Relaxed structures from a DFT study of these cases:
- a 2-atom Zn cluster on Ir(111)
- a single Zn adatom on Ir(111)
- a 3-atom Zn cluster on Ir(111)
- a 4-atom Zn cluster on Ir(111)
- a 5-atom Zn cluster on Ir(111)
- a 6-atom Zn cluster on Ir(111)

They can include metastable forms and reference structures, such as a clean host or a free molecule. Learned potentials proposed many of the starting structures, and made any amorphous part.

A slab (Ir64Zn3), relaxed in r2SCAN+rVV10 with the first 32 atoms held:
67
Lattice="10.8442 0 0 5.4221 9.3913 0 0 0 25.1" pbc="T T F"
Ir 1.356 0.783 2
Ir 4.067 0.783 2
Ir 6.778 0.783 2
Ir 9.489 0.783 2
Ir 2.711 3.13 2
Ir 5.422 3.13 2
Ir 8.133 3.13 2
Ir 10.844 3.13 2
Ir 4.067 5.478 2
Ir 6.778 5.478 2
Ir 9.489 5.478 2
Ir 12.2 5.478 2
Ir 5.422 7.826 2
Ir 8.133 7.826 2
Ir 10.844 7.826 2
Ir 13.555 7.826 2
Ir 2.711 1.565 4.214
Ir 5.422 1.565 4.214
Ir 8.133 1.565 4.214
Ir 10.844 1.565 4.214
Ir 4.067 3.913 4.214
Ir 6.778 3.913 4.214
Ir 9.489 3.913 4.214
Ir 12.2 3.913 4.214
Ir 5.422 6.261 4.214
Ir 8.133 6.261 4.214
Ir 10.844 6.261 4.214
Ir 13.555 6.261 4.214
Ir 6.778 8.609 4.214
Ir 9.489 8.609 4.214
Ir 12.2 8.609 4.214
Ir 14.911 8.609 4.214
Ir -0.001 -0.001 6.392
Ir 5.421 0.001 6.377
Ir 4.059 2.344 6.394
Ir 6.783 2.344 6.393
Ir 9.493 2.352 6.397
Ir 12.193 2.352 6.398
Ir 2.711 4.694 6.377
Ir 5.421 4.702 6.393
Ir 8.132 4.695 6.377
Ir 10.844 4.706 6.424
Ir 6.784 7.045 6.397
Ir 9.498 7.038 6.424
Ir 12.19 7.038 6.423
Ir 14.904 7.045 6.398
Ir 8.133 9.384 6.398
Ir 13.553 9.385 6.398
Ir 1.353 0.781 8.568
Ir 4.066 0.804 8.562
Ir 6.78 0.803 8.562
Ir 9.492 0.781 8.567
Ir 2.729 3.119 8.562
Ir 5.423 3.131 8.563
Ir 8.117 3.12 8.562
Ir 10.844 3.086 8.62
Ir 9.432 5.446 8.592
Ir 12.258 5.445 8.592
Ir 4.086 5.47 8.562
Ir 6.76 5.469 8.562
Ir 5.423 7.829 8.567
Ir 8.095 7.848 8.62
Ir 13.594 7.848 8.618
Ir 10.845 7.893 8.592
Zn 10.845 4.735 10.605
Zn 9.523 7.024 10.605
Zn 12.167 7.025 10.604

A slab (Ir64Zn3), relaxed in r2SCAN+rVV10 with the first 32 atoms held:
67
Lattice="10.8442 0 0 5.4221 9.3913 0 0 0 25.1" pbc="T T F"
Ir 1.356 0.783 2
Ir 4.067 0.783 2
Ir 6.778 0.783 2
Ir 9.489 0.783 2
Ir 2.711 3.13 2
Ir 5.422 3.13 2
Ir 8.133 3.13 2
Ir 10.844 3.13 2
Ir 4.067 5.478 2
Ir 6.778 5.478 2
Ir 9.489 5.478 2
Ir 12.2 5.478 2
Ir 5.422 7.826 2
Ir 8.133 7.826 2
Ir 10.844 7.826 2
Ir 13.555 7.826 2
Ir 2.711 1.565 4.214
Ir 5.422 1.565 4.214
Ir 8.133 1.565 4.214
Ir 10.844 1.565 4.214
Ir 4.067 3.913 4.214
Ir 6.778 3.913 4.214
Ir 9.489 3.913 4.214
Ir 12.2 3.913 4.214
Ir 5.422 6.261 4.214
Ir 8.133 6.261 4.214
Ir 10.844 6.261 4.214
Ir 13.555 6.261 4.214
Ir 6.778 8.609 4.214
Ir 9.489 8.609 4.214
Ir 12.2 8.609 4.214
Ir 14.911 8.609 4.214
Ir 5.427 0.004 6.398
Ir 8.128 0.004 6.398
Ir 4.065 2.347 6.377
Ir 9.489 2.348 6.377
Ir 6.778 2.358 6.423
Ir 12.199 2.355 6.394
Ir 2.718 4.698 6.398
Ir 5.432 4.69 6.424
Ir 8.124 4.69 6.424
Ir 10.838 4.698 6.398
Ir 4.068 7.036 6.398
Ir 6.778 7.045 6.377
Ir 9.488 7.037 6.397
Ir 12.2 7.043 6.392
Ir 8.139 9.388 6.394
Ir 16.26 9.388 6.394
Ir 6.778 0.737 8.618
Ir 1.356 0.782 8.563
Ir 4.049 0.771 8.562
Ir 9.506 0.771 8.562
Ir 2.693 3.121 8.562
Ir 5.365 3.095 8.591
Ir 8.19 3.097 8.594
Ir 10.862 3.121 8.562
Ir 4.029 5.5 8.619
Ir 6.779 5.545 8.592
Ir 9.528 5.501 8.618
Ir 12.2 5.481 8.568
Ir 5.421 7.846 8.562
Ir 8.134 7.846 8.562
Ir 10.847 7.824 8.568
Ir 13.553 7.824 8.568
Zn 6.776 2.386 10.606
Zn 5.46 4.674 10.603
Zn 8.1 4.678 10.607

A slab (Ir64Zn3), relaxed in RPBE with the first 32 atoms held:
67
Lattice="10.9924 0 0 5.4962 9.5197 0 0 0 25.4431" pbc="T T F"
Ir 1.375 0.794 2.027
Ir 4.122 0.794 2.027
Ir 6.871 0.794 2.027
Ir 9.619 0.794 2.027
Ir 2.748 3.173 2.027
Ir 5.496 3.173 2.027
Ir 8.244 3.173 2.027
Ir 10.992 3.173 2.027
Ir 4.122 5.553 2.027
Ir 6.871 5.553 2.027
Ir 9.619 5.553 2.027
Ir 12.367 5.553 2.027
Ir 5.496 7.933 2.027
Ir 8.244 7.933 2.027
Ir 10.992 7.933 2.027
Ir 13.74 7.933 2.027
Ir 2.748 1.586 4.272
Ir 5.496 1.586 4.272
Ir 8.244 1.586 4.272
Ir 10.992 1.586 4.272
Ir 4.122 3.966 4.272
Ir 6.871 3.966 4.272
Ir 9.619 3.966 4.272
Ir 12.367 3.966 4.272
Ir 5.496 6.347 4.272
Ir 8.244 6.347 4.272
Ir 10.992 6.347 4.272
Ir 13.74 6.347 4.272
Ir 6.871 8.727 4.272
Ir 9.619 8.727 4.272
Ir 12.367 8.727 4.272
Ir 15.115 8.727 4.272
Ir 0 0 6.506
Ir 4.116 2.377 6.475
Ir 6.876 2.377 6.475
Ir 9.628 2.373 6.487
Ir 12.357 2.374 6.487
Ir 5.496 4.767 6.475
Ir 8.246 4.761 6.472
Ir 10.993 4.757 6.475
Ir 13.739 4.761 6.472
Ir 9.616 7.141 6.475
Ir 12.369 7.141 6.475
Ir 6.869 7.151 6.487
Ir 15.116 7.151 6.487
Ir 8.234 9.515 6.487
Ir 10.993 9.518 6.473
Ir 13.751 9.515 6.487
Ir 1.437 0.83 8.717
Ir 4.146 0.799 8.677
Ir 6.847 0.799 8.677
Ir 9.555 0.83 8.716
Ir 2.765 3.191 8.677
Ir 5.496 3.173 8.675
Ir 8.228 3.191 8.677
Ir 10.993 3.208 8.722
Ir 4.115 5.53 8.677
Ir 6.877 5.53 8.677
Ir 9.617 5.553 8.675
Ir 12.368 5.553 8.675
Ir 5.496 7.86 8.716
Ir 8.275 7.916 8.722
Ir 10.992 7.934 8.675
Ir 13.71 7.915 8.722
Zn 10.992 1.58 10.789
Zn 6.863 8.73 10.789
Zn 15.121 8.73 10.791

A slab (Ir64Zn3), relaxed in PBEsol with the first 32 atoms held:
67
Lattice="10.834 0 0 5.417 9.3825 0 0 0 25.0764" pbc="T T F"
Ir 1.355 0.782 1.998
Ir 4.063 0.782 1.998
Ir 6.772 0.782 1.998
Ir 9.48 0.782 1.998
Ir 2.708 3.127 1.998
Ir 5.417 3.127 1.998
Ir 8.125 3.127 1.998
Ir 10.834 3.127 1.998
Ir 4.063 5.473 1.998
Ir 6.772 5.473 1.998
Ir 9.48 5.473 1.998
Ir 12.188 5.473 1.998
Ir 5.417 7.819 1.998
Ir 8.125 7.819 1.998
Ir 10.834 7.819 1.998
Ir 13.542 7.819 1.998
Ir 2.708 1.564 4.21
Ir 5.417 1.564 4.21
Ir 8.125 1.564 4.21
Ir 10.834 1.564 4.21
Ir 4.063 3.909 4.21
Ir 6.772 3.909 4.21
Ir 9.48 3.909 4.21
Ir 12.189 3.909 4.21
Ir 5.417 6.255 4.21
Ir 8.125 6.255 4.21
Ir 10.834 6.255 4.21
Ir 13.542 6.255 4.21
Ir 6.772 8.601 4.21
Ir 9.48 8.601 4.21
Ir 12.188 8.601 4.21
Ir 14.897 8.601 4.21
Ir -0.001 0 6.417
Ir 4.056 2.342 6.388
Ir 6.777 2.342 6.388
Ir 9.489 2.341 6.395
Ir 12.178 2.341 6.395
Ir 5.417 4.698 6.388
Ir 8.126 4.692 6.385
Ir 10.834 4.69 6.386
Ir 13.541 4.692 6.385
Ir 6.772 7.047 6.395
Ir 9.479 7.037 6.387
Ir 12.188 7.037 6.387
Ir 14.895 7.047 6.395
Ir 8.116 9.376 6.395
Ir 10.834 9.38 6.385
Ir 13.551 9.376 6.395
Ir 1.42 0.82 8.588
Ir 4.085 0.786 8.555
Ir 6.748 0.786 8.555
Ir 9.414 0.82 8.588
Ir 2.723 3.145 8.554
Ir 5.417 3.127 8.552
Ir 8.11 3.145 8.555
Ir 10.833 3.159 8.6
Ir 4.055 5.451 8.555
Ir 6.778 5.451 8.555
Ir 9.478 5.472 8.553
Ir 12.189 5.472 8.553
Ir 5.417 7.742 8.588
Ir 8.152 7.802 8.6
Ir 10.834 7.82 8.553
Ir 13.515 7.803 8.599
Zn 10.834 1.519 10.595
Zn 6.733 8.623 10.595
Zn 14.935 8.623 10.595

A slab (Ir64Zn4), relaxed in r2SCAN+rVV10 with the first 32 atoms held:
68
Lattice="10.8442 0 0 5.4221 9.3913 0 0 0 25.1" pbc="T T F"
Ir 1.356 0.783 2
Ir 4.067 0.783 2
Ir 6.778 0.783 2
Ir 9.489 0.783 2
Ir 2.711 3.13 2
Ir 5.422 3.13 2
Ir 8.133 3.13 2
Ir 10.844 3.13 2
Ir 4.067 5.478 2
Ir 6.778 5.478 2
Ir 9.489 5.478 2
Ir 12.2 5.478 2
Ir 5.422 7.826 2
Ir 8.133 7.826 2
Ir 10.844 7.826 2
Ir 13.555 7.826 2
Ir 2.711 1.565 4.214
Ir 5.422 1.565 4.214
Ir 8.133 1.565 4.214
Ir 10.844 1.565 4.214
Ir 4.067 3.913 4.214
Ir 6.778 3.913 4.214
Ir 9.489 3.913 4.214
Ir 12.2 3.913 4.214
Ir 5.422 6.261 4.214
Ir 8.133 6.261 4.214
Ir 10.844 6.261 4.214
Ir 13.555 6.261 4.214
Ir 6.778 8.609 4.214
Ir 9.489 8.609 4.214
Ir 12.2 8.609 4.214
Ir 14.911 8.609 4.214
Ir 5.414 -0.001 6.393
Ir 4.066 2.349 6.391
Ir 1.359 2.352 6.392
Ir 6.776 2.351 6.39
Ir 9.486 2.353 6.388
Ir 5.421 4.699 6.39
Ir 8.128 4.705 6.396
Ir 10.848 4.708 6.398
Ir 13.558 4.704 6.406
Ir 6.783 7.037 6.402
Ir 9.492 7.043 6.421
Ir 12.197 7.039 6.405
Ir 14.905 7.037 6.404
Ir 5.427 9.383 6.395
Ir 8.143 9.387 6.4
Ir 13.549 9.387 6.387
Ir 1.341 0.798 8.565
Ir 4.071 0.81 8.612
Ir 6.791 0.799 8.563
Ir 9.488 0.787 8.559
Ir 2.714 3.108 8.568
Ir 5.426 3.126 8.563
Ir 8.128 3.111 8.566
Ir 10.842 3.101 8.561
Ir 9.493 5.41 8.602
Ir 12.182 5.431 8.61
Ir 4.097 5.467 8.606
Ir 6.76 5.464 8.609
Ir 5.415 7.839 8.571
Ir 8.074 7.862 8.6
Ir 10.887 7.865 8.586
Ir 13.584 7.871 8.591
Zn 13.499 6.237 10.58
Zn 8.204 6.276 10.611
Zn 9.505 8.544 10.614
Zn 10.841 6.26 10.659

A slab (Ir64Zn4), relaxed in r2SCAN+rVV10 with the first 32 atoms held:
68
Lattice="10.8442 0 0 5.4221 9.3913 0 0 0 25.1" pbc="T T F"
Ir 1.356 0.783 2
Ir 4.067 0.783 2
Ir 6.778 0.783 2
Ir 9.489 0.783 2
Ir 2.711 3.13 2
Ir 5.422 3.13 2
Ir 8.133 3.13 2
Ir 10.844 3.13 2
Ir 4.067 5.478 2
Ir 6.778 5.478 2
Ir 9.489 5.478 2
Ir 12.2 5.478 2
Ir 5.422 7.826 2
Ir 8.133 7.826 2
Ir 10.844 7.826 2
Ir 13.555 7.826 2
Ir 2.711 1.565 4.214
Ir 5.422 1.565 4.214
Ir 8.133 1.565 4.214
Ir 10.844 1.565 4.214
Ir 4.067 3.913 4.214
Ir 6.778 3.913 4.214
Ir 9.489 3.913 4.214
Ir 12.2 3.913 4.214
Ir 5.422 6.261 4.214
Ir 8.133 6.261 4.214
Ir 10.844 6.261 4.214
Ir 13.555 6.261 4.214
Ir 6.778 8.609 4.214
Ir 9.489 8.609 4.214
Ir 12.2 8.609 4.214
Ir 14.911 8.609 4.214
Ir 8.136 0.002 6.399
Ir 10.836 0.002 6.397
Ir 1.358 2.351 6.381
Ir 4.062 2.357 6.389
Ir 6.77 2.357 6.383
Ir 9.49 2.356 6.413
Ir 5.423 4.697 6.418
Ir 8.136 4.689 6.422
Ir 10.838 4.689 6.421
Ir 13.553 4.696 6.397
Ir 4.07 7.034 6.399
Ir 6.772 7.031 6.401
Ir 9.489 7.043 6.378
Ir 12.197 7.035 6.398
Ir 8.127 9.39 6.392
Ir 10.85 9.388 6.393
Ir 9.487 0.742 8.621
Ir 1.372 0.77 8.561
Ir 4.066 0.777 8.562
Ir 6.766 0.766 8.563
Ir 2.719 3.115 8.562
Ir 5.406 3.061 8.589
Ir 8.091 3.096 8.581
Ir 10.899 3.095 8.593
Ir 4.022 5.503 8.608
Ir 6.801 5.528 8.619
Ir 9.486 5.538 8.597
Ir 12.227 5.498 8.622
Ir 5.417 7.841 8.565
Ir 10.845 7.842 8.559
Ir 13.555 7.826 8.569
Ir 8.138 7.854 8.558
Zn 9.473 2.407 10.61
Zn 5.456 4.713 10.559
Zn 10.777 4.68 10.611
Zn 8.144 4.691 10.661

A slab (Ir64Zn4), relaxed in r2SCAN+rVV10 with the first 32 atoms held:
68
Lattice="10.8442 0 0 5.4221 9.3913 0 0 0 25.1" pbc="T T F"
Ir 1.356 0.783 2
Ir 4.067 0.783 2
Ir 6.778 0.783 2
Ir 9.489 0.783 2
Ir 2.711 3.13 2
Ir 5.422 3.13 2
Ir 8.133 3.13 2
Ir 10.844 3.13 2
Ir 4.067 5.478 2
Ir 6.778 5.478 2
Ir 9.489 5.478 2
Ir 12.2 5.478 2
Ir 5.422 7.826 2
Ir 8.133 7.826 2
Ir 10.844 7.826 2
Ir 13.555 7.826 2
Ir 2.711 1.565 4.214
Ir 5.422 1.565 4.214
Ir 8.133 1.565 4.214
Ir 10.844 1.565 4.214
Ir 4.067 3.913 4.214
Ir 6.778 3.913 4.214
Ir 9.489 3.913 4.214
Ir 12.2 3.913 4.214
Ir 5.422 6.261 4.214
Ir 8.133 6.261 4.214
Ir 10.844 6.261 4.214
Ir 13.555 6.261 4.214
Ir 6.778 8.609 4.214
Ir 9.489 8.609 4.214
Ir 12.2 8.609 4.214
Ir 14.911 8.609 4.214
Ir 1.354 2.347 6.387
Ir 4.067 2.343 6.393
Ir 6.776 2.337 6.395
Ir 9.485 2.343 6.392
Ir 5.415 4.691 6.393
Ir 8.136 4.692 6.393
Ir 10.845 4.7 6.392
Ir 13.551 4.699 6.392
Ir 6.776 7.048 6.393
Ir 9.497 7.048 6.395
Ir 14.901 7.048 6.395
Ir 12.199 7.052 6.42
Ir 8.137 9.39 6.392
Ir 10.851 9.387 6.42
Ir 13.546 9.386 6.418
Ir 16.26 9.39 6.392
Ir 1.356 0.782 8.56
Ir 4.014 0.813 8.59
Ir 6.779 0.838 8.615
Ir 9.541 0.813 8.588
Ir 2.712 3.131 8.561
Ir 10.845 3.131 8.56
Ir 5.422 3.152 8.564
Ir 8.136 3.152 8.564
Ir 12.2 5.417 8.589
Ir 4.086 5.467 8.564
Ir 6.779 5.479 8.562
Ir 9.472 5.468 8.564
Ir 5.442 7.817 8.564
Ir 8.116 7.816 8.565
Ir 10.798 7.8 8.617
Ir 13.604 7.799 8.615
Zn 5.283 0.088 10.609
Zn 8.277 0.086 10.609
Zn 12.204 6.876 10.609
Zn 12.2 8.607 12.358

A slab (Ir64Zn4), relaxed in r2SCAN+rVV10 with the first 32 atoms held:
68
Lattice="10.8442 0 0 5.4221 9.3913 0 0 0 25.1" pbc="T T F"
Ir 1.356 0.783 2
Ir 4.067 0.783 2
Ir 6.778 0.783 2
Ir 9.489 0.783 2
Ir 2.711 3.13 2
Ir 5.422 3.13 2
Ir 8.133 3.13 2
Ir 10.844 3.13 2
Ir 4.067 5.478 2
Ir 6.778 5.478 2
Ir 9.489 5.478 2
Ir 12.2 5.478 2
Ir 5.422 7.826 2
Ir 8.133 7.826 2
Ir 10.844 7.826 2
Ir 13.555 7.826 2
Ir 2.711 1.565 4.214
Ir 5.422 1.565 4.214
Ir 8.133 1.565 4.214
Ir 10.844 1.565 4.214
Ir 4.067 3.913 4.214
Ir 6.778 3.913 4.214
Ir 9.489 3.913 4.214
Ir 12.2 3.913 4.214
Ir 5.422 6.261 4.214
Ir 8.133 6.261 4.214
Ir 10.844 6.261 4.214
Ir 13.555 6.261 4.214
Ir 6.778 8.609 4.214
Ir 9.489 8.609 4.214
Ir 12.2 8.609 4.214
Ir 14.911 8.609 4.214
Ir 4.066 2.348 6.389
Ir 6.777 2.345 6.387
Ir 9.488 2.348 6.39
Ir 12.199 2.355 6.392
Ir 5.42 4.696 6.386
Ir 8.134 4.696 6.386
Ir 10.847 4.705 6.399
Ir 13.552 4.705 6.399
Ir 6.777 7.043 6.389
Ir 9.497 7.041 6.399
Ir 12.199 7.043 6.434
Ir 14.901 7.041 6.399
Ir 8.139 9.387 6.392
Ir 10.851 9.384 6.399
Ir 13.548 9.384 6.399
Ir 16.26 9.387 6.392
Ir 1.356 0.782 8.562
Ir 4.049 0.795 8.566
Ir 6.778 0.834 8.588
Ir 9.505 0.795 8.565
Ir 2.712 3.11 8.566
Ir 5.422 3.13 8.558
Ir 8.133 3.13 8.558
Ir 10.843 3.11 8.566
Ir 12.199 5.433 8.625
Ir 4.112 5.452 8.585
Ir 6.778 5.478 8.558
Ir 9.444 5.452 8.586
Ir 5.441 7.835 8.566
Ir 8.114 7.835 8.566
Ir 10.803 7.85 8.619
Ir 13.594 7.849 8.622
Zn 10.694 6.199 10.62
Zn 13.713 6.184 10.622
Zn 12.19 8.758 10.62
Zn 12.212 7.02 12.37

A slab (Ir64Zn4), relaxed in RPBE with the first 32 atoms held:
68
Lattice="10.9924 0 0 5.4962 9.5197 0 0 0 25.4431" pbc="T T F"
Ir 1.375 0.794 2.027
Ir 4.122 0.794 2.027
Ir 6.871 0.794 2.027
Ir 9.619 0.794 2.027
Ir 2.748 3.173 2.027
Ir 5.496 3.173 2.027
Ir 8.244 3.173 2.027
Ir 10.992 3.173 2.027
Ir 4.122 5.553 2.027
Ir 6.871 5.553 2.027
Ir 9.619 5.553 2.027
Ir 12.367 5.553 2.027
Ir 5.496 7.933 2.027
Ir 8.244 7.933 2.027
Ir 10.992 7.933 2.027
Ir 13.74 7.933 2.027
Ir 2.748 1.586 4.272
Ir 5.496 1.586 4.272
Ir 8.244 1.586 4.272
Ir 10.992 1.586 4.272
Ir 4.122 3.966 4.272
Ir 6.871 3.966 4.272
Ir 9.619 3.966 4.272
Ir 12.367 3.966 4.272
Ir 5.496 6.347 4.272
Ir 8.244 6.347 4.272
Ir 10.992 6.347 4.272
Ir 13.74 6.347 4.272
Ir 6.871 8.727 4.272
Ir 9.619 8.727 4.272
Ir 12.367 8.727 4.272
Ir 15.115 8.727 4.272
Ir 1.378 2.384 6.474
Ir 4.122 2.379 6.475
Ir 6.869 2.382 6.472
Ir 9.616 2.385 6.471
Ir 5.496 4.765 6.478
Ir 8.242 4.77 6.481
Ir 10.996 4.775 6.487
Ir 13.741 4.77 6.489
Ir 6.877 7.135 6.488
Ir 9.622 7.139 6.506
Ir 12.362 7.137 6.493
Ir 15.109 7.134 6.487
Ir 5.501 9.512 6.476
Ir 8.255 9.513 6.485
Ir 10.985 9.516 6.48
Ir 13.735 9.513 6.473
Ir 1.359 0.81 8.675
Ir 4.126 0.824 8.724
Ir 6.885 0.81 8.675
Ir 9.618 0.799 8.671
Ir 10.991 3.142 8.673
Ir 2.749 3.152 8.676
Ir 5.5 3.168 8.674
Ir 8.24 3.151 8.676
Ir 4.154 5.541 8.716
Ir 6.851 5.537 8.72
Ir 9.621 5.486 8.72
Ir 12.352 5.509 8.728
Ir 5.489 7.949 8.681
Ir 8.186 7.968 8.718
Ir 11.033 7.972 8.706
Ir 13.77 7.977 8.706
Zn 8.281 6.345 10.795
Zn 10.989 6.324 10.845
Zn 13.716 6.306 10.769
Zn 9.633 8.687 10.797

A slab (Ir64Zn4), relaxed in PBEsol with the first 32 atoms held:
68
Lattice="10.834 0 0 5.417 9.3825 0 0 0 25.0764" pbc="T T F"
Ir 1.355 0.782 1.998
Ir 4.063 0.782 1.998
Ir 6.772 0.782 1.998
Ir 9.48 0.782 1.998
Ir 2.708 3.127 1.998
Ir 5.417 3.127 1.998
Ir 8.125 3.127 1.998
Ir 10.834 3.127 1.998
Ir 4.063 5.473 1.998
Ir 6.772 5.473 1.998
Ir 9.48 5.473 1.998
Ir 12.188 5.473 1.998
Ir 5.417 7.819 1.998
Ir 8.125 7.819 1.998
Ir 10.834 7.819 1.998
Ir 13.542 7.819 1.998
Ir 2.708 1.564 4.21
Ir 5.417 1.564 4.21
Ir 8.125 1.564 4.21
Ir 10.834 1.564 4.21
Ir 4.063 3.909 4.21
Ir 6.772 3.909 4.21
Ir 9.48 3.909 4.21
Ir 12.189 3.909 4.21
Ir 5.417 6.255 4.21
Ir 8.125 6.255 4.21
Ir 10.834 6.255 4.21
Ir 13.542 6.255 4.21
Ir 6.772 8.601 4.21
Ir 9.48 8.601 4.21
Ir 12.188 8.601 4.21
Ir 14.897 8.601 4.21
Ir 5.41 -0.001 6.39
Ir 1.358 2.349 6.387
Ir 4.063 2.346 6.387
Ir 6.77 2.349 6.385
Ir 9.478 2.35 6.384
Ir 5.417 4.695 6.388
Ir 8.121 4.7 6.392
Ir 10.838 4.702 6.394
Ir 13.545 4.699 6.399
Ir 6.776 7.031 6.399
Ir 9.482 7.036 6.414
Ir 12.187 7.033 6.401
Ir 14.892 7.031 6.399
Ir 5.421 9.376 6.39
Ir 8.135 9.379 6.396
Ir 13.538 9.379 6.384
Ir 1.34 0.798 8.556
Ir 4.067 0.809 8.6
Ir 6.785 0.799 8.554
Ir 9.48 0.787 8.55
Ir 2.711 3.106 8.558
Ir 5.42 3.124 8.553
Ir 8.121 3.107 8.556
Ir 10.832 3.097 8.552
Ir 9.484 5.407 8.591
Ir 12.171 5.426 8.598
Ir 4.091 5.462 8.593
Ir 6.754 5.459 8.598
Ir 5.41 7.833 8.563
Ir 8.068 7.854 8.589
Ir 10.876 7.857 8.576
Ir 13.571 7.864 8.581
Zn 13.485 6.235 10.575
Zn 8.197 6.27 10.607
Zn 9.497 8.538 10.609
Zn 10.83 6.255 10.652

A slab (Ir64Zn4), relaxed in RPBE with the first 32 atoms held:
68
Lattice="10.9924 0 0 5.4962 9.5197 0 0 0 25.4431" pbc="T T F"
Ir 1.375 0.794 2.027
Ir 4.122 0.794 2.027
Ir 6.871 0.794 2.027
Ir 9.619 0.794 2.027
Ir 2.748 3.173 2.027
Ir 5.496 3.173 2.027
Ir 8.244 3.173 2.027
Ir 10.992 3.173 2.027
Ir 4.122 5.553 2.027
Ir 6.871 5.553 2.027
Ir 9.619 5.553 2.027
Ir 12.367 5.553 2.027
Ir 5.496 7.933 2.027
Ir 8.244 7.933 2.027
Ir 10.992 7.933 2.027
Ir 13.74 7.933 2.027
Ir 2.748 1.586 4.272
Ir 5.496 1.586 4.272
Ir 8.244 1.586 4.272
Ir 10.992 1.586 4.272
Ir 4.122 3.966 4.272
Ir 6.871 3.966 4.272
Ir 9.619 3.966 4.272
Ir 12.367 3.966 4.272
Ir 5.496 6.347 4.272
Ir 8.244 6.347 4.272
Ir 10.992 6.347 4.272
Ir 13.74 6.347 4.272
Ir 6.871 8.727 4.272
Ir 9.619 8.727 4.272
Ir 12.367 8.727 4.272
Ir 15.115 8.727 4.272
Ir 2.755 0.001 6.476
Ir 10.987 0.001 6.476
Ir 1.375 2.38 6.471
Ir 4.126 2.375 6.477
Ir 6.871 2.367 6.481
Ir 9.616 2.374 6.477
Ir 5.493 4.758 6.475
Ir 8.251 4.757 6.474
Ir 10.997 4.765 6.476
Ir 13.738 4.766 6.476
Ir 6.871 7.146 6.474
Ir 9.63 7.146 6.481
Ir 15.104 7.147 6.481
Ir 12.367 7.152 6.508
Ir 11.003 9.514 6.508
Ir 13.731 9.514 6.509
Ir 1.374 0.794 8.673
Ir 4.07 0.824 8.703
Ir 9.672 0.824 8.703
Ir 6.87 0.851 8.734
Ir 2.747 3.173 8.672
Ir 5.495 3.196 8.675
Ir 8.245 3.196 8.675
Ir 10.993 3.172 8.673
Ir 4.141 5.54 8.675
Ir 9.599 5.54 8.675
Ir 12.366 5.492 8.702
Ir 6.87 5.553 8.673
Ir 5.516 7.922 8.675
Ir 8.223 7.923 8.675
Ir 10.942 7.904 8.734
Ir 13.79 7.904 8.734
Zn 5.327 0.1 10.796
Zn 8.412 0.099 10.796
Zn 12.367 6.941 10.797
Zn 12.365 8.724 12.638

A slab (Ir64Zn4), relaxed in PBEsol with the first 32 atoms held:
68
Lattice="10.834 0 0 5.417 9.3825 0 0 0 25.0764" pbc="T T F"
Ir 1.355 0.782 1.998
Ir 4.063 0.782 1.998
Ir 6.772 0.782 1.998
Ir 9.48 0.782 1.998
Ir 2.708 3.127 1.998
Ir 5.417 3.127 1.998
Ir 8.125 3.127 1.998
Ir 10.834 3.127 1.998
Ir 4.063 5.473 1.998
Ir 6.772 5.473 1.998
Ir 9.48 5.473 1.998
Ir 12.188 5.473 1.998
Ir 5.417 7.819 1.998
Ir 8.125 7.819 1.998
Ir 10.834 7.819 1.998
Ir 13.542 7.819 1.998
Ir 2.708 1.564 4.21
Ir 5.417 1.564 4.21
Ir 8.125 1.564 4.21
Ir 10.834 1.564 4.21
Ir 4.063 3.909 4.21
Ir 6.772 3.909 4.21
Ir 9.48 3.909 4.21
Ir 12.189 3.909 4.21
Ir 5.417 6.255 4.21
Ir 8.125 6.255 4.21
Ir 10.834 6.255 4.21
Ir 13.542 6.255 4.21
Ir 6.772 8.601 4.21
Ir 9.48 8.601 4.21
Ir 12.188 8.601 4.21
Ir 14.897 8.601 4.21
Ir 2.714 0.001 6.389
Ir 10.829 0 6.389
Ir 1.355 2.346 6.385
Ir 4.066 2.342 6.389
Ir 6.772 2.336 6.391
Ir 9.478 2.341 6.389
Ir 5.414 4.689 6.387
Ir 8.131 4.689 6.387
Ir 10.837 4.695 6.389
Ir 13.541 4.696 6.389
Ir 6.772 7.042 6.387
Ir 9.488 7.042 6.391
Ir 12.188 7.046 6.416
Ir 14.889 7.042 6.392
Ir 10.842 9.378 6.416
Ir 13.535 9.378 6.417
Ir 1.354 0.783 8.552
Ir 4.012 0.811 8.581
Ir 6.771 0.838 8.603
Ir 9.531 0.811 8.582
Ir 2.707 3.127 8.552
Ir 5.415 3.149 8.555
Ir 8.126 3.149 8.555
Ir 10.834 3.127 8.552
Ir 12.188 5.414 8.581
Ir 4.081 5.461 8.555
Ir 6.771 5.473 8.552
Ir 9.461 5.46 8.555
Ir 5.436 7.809 8.555
Ir 8.105 7.809 8.555
Ir 10.784 7.79 8.603
Ir 13.591 7.79 8.603
Zn 5.288 0.075 10.604
Zn 8.251 0.074 10.603
Zn 12.187 6.887 10.604
Zn 12.187 8.598 12.385
